| formula | symmetry | system | theory | result |
|---|---|---|---|---|
| LiCuAl2 | Fm-3m | - | r2SCAN | density 3.86 g/cm³; energy above competing phases 45 meV/atom; cohesive energy 3.36 eV/atom; states at Fermi level 0.20 per eV per atom |
| delafossite ScAgO$_2$ | - | ion: Ag, by: vacancy | the learned potential PET-MAD (on structures that it relaxed and DFT didn't) | migration barrier for Ag by vacancies, by a learned potential 0.52 eV |
| orthorhombic ZnPtSr$_2$Ge$_2$ | Pmmn | - | r2SCAN+rVV10 | formation energy -0.74 eV per atom |
| monoclinic TeIBr | P2$_1$/m | - | optB86b-vdW | density 5.31 g/cm³; energy above competing phases 30 meV/atom |